Compound  Symmetry  Case  Theory  Result
ordered Ge₁.₅Sn₁.₅C  Cm  -  HSE  electronic DOS in a window of about ±0.2 eV centered on the Fermi energy 0.077 states/eV per atom
NiAs-type scandium monotelluride  -  -1% biaxial strain in the (11-20) plane  OFR2  electronic DOS in a window of about ±0.2 eV centered on the Fermi energy 0.774 states/eV per atom; energy relative to the unstrained structure 1.946 meV atom⁻¹; average in-plane stress (σxx + σyy)/2 (tensile > 0) -1.208 GPa
LaMo₂Ga₂C  P4/mmm  on the lattice of LaMo2Si2C  r²SCAN  electronic DOS in a window of about ±0.2 eV centered on the Fermi energy 0.489 states/eV per atom
Sc₂SeP  R3̄m  -  HSE  electronic DOS in a window of about ±0.2 eV centered on the Fermi energy 0.315 states/eV per atom; average band velocity magnitude at EF 6.732 10⁵ m/s; Voigt–Reuss–Hill shear modulus 66.43 GPa; Young's modulus (Voigt–Reuss–Hill average) 161.8 GPa; C11 182.4 GPa; C12 47.06 GPa
Ti2WAl3  P-3m1  -  mBEEF  electronic DOS in a window of about ±0.2 eV centered on the Fermi energy 0.322 states/eV per atom
Ba2PtCu  Amm2  -  TM  electronic DOS in a window of about ±0.2 eV centered on the Fermi energy 0.701 states/eV per atom; average band velocity magnitude at EF 3.963 10⁵ m/s
Ni3C  R-3c  -  HSE  electronic DOS in a window of about ±0.2 eV centered on the Fermi energy 0.347 states/eV per atom
Ti₅Mo  P4/mmm  -  AM05  electronic DOS in a window of about ±0.2 eV centered on the Fermi energy 1.915 states/eV per atom
VTa  Cmmm  on the lattice of VMo  r²SCAN  electronic DOS in a window of about ±0.2 eV centered on the Fermi energy 1.462 states/eV per atom; average band velocity magnitude at EF 4.499 10⁵ m/s; polarization-averaged intraband plasma energy 8.448 eV; ⟨ρλ⟩ (orientational average) 3.819 10⁻¹⁶ Ω m²
Rh₃PtGa₂  P2/m  -  TM  electronic DOS in a window of about ±0.2 eV centered on the Fermi energy 0.692 states/eV per atom
Ag₃Zn  Pm3̄m  -  r²SCAN  electronic DOS in a window of about ±0.2 eV centered on the Fermi energy 0.257 states/eV per atom; average band velocity magnitude at EF 12.51 10⁵ m/s; polarization-averaged intraband plasma energy 8.525 eV; ⟨ρλ⟩ (orientational average) 9.061 10⁻¹⁶ Ω m²
rutile iridium dioxide  -  -  rSCAN  electronic DOS in a window of about ±0.2 eV centered on the Fermi energy 0.490 states/eV per atom
Si5C  P3m1  +0.8% biaxial strain in the (0001) plane  r²SCAN  electronic DOS in a window of about ±0.2 eV centered on the Fermi energy 0.049 states/eV per atom; energy relative to the unstrained structure 1.411 meV atom⁻¹; average in-plane stress (σxx + σyy)/2 (tensile > 0) 1.743 GPa
Sc3ZnGa2  P4/mmm  -  GAM  electronic DOS in a window of about ±0.2 eV centered on the Fermi energy 0.607 states/eV per atom
Pb₂CdSnTe₄  P4mm  -1.6% biaxial strain in the (110) plane  r²SCAN+SOC  electronic DOS in a window of about ±0.2 eV centered on the Fermi energy 0.090 states/eV per atom; energy relative to the unstrained structure 6.232 meV atom⁻¹; average in-plane stress (σxx + σyy)/2 (tensile > 0) -2.005 GPa
Na₃O₄F  I4/mmm  -  AM05  electronic DOS in a window of about ±0.2 eV centered on the Fermi energy 0.856 states/eV per atom